cubic YHO (F-43m); PBEsol, at the ground state's structure; estimated depth of the Ce³⁺ 5d level below the conduction band edge: 0.60 eV
Li2CaSiO4 (I-42m); PBEsol, at the ground state's structure; estimated depth of the Ce³⁺ 5d level below the conduction band edge: 1.45 eV
cubic YOF (F-43m); PBEsol, at the ground state's structure; estimated depth of the Ce³⁺ 5d level below the conduction band edge: 0.98 eV
hexagonal F1 S1 Y1 (P6₃mc); PBEsol, at the ground state's structure; estimated depth of the Ce³⁺ 5d level below the conduction band edge: 0.35 eV
triclinic Al1 Cl1 H4 Sr1 (P-1); PBEsol ΔSCF estimate; estimated depth of the Ce³⁺ 5d level below the conduction band edge: 2.06 eV